DFT results

## Sr3PbTi2O9 in P-3m1
r2SCAN results
remark: doubtful
hole mass (harmonic mean over directions): 1.165 m_e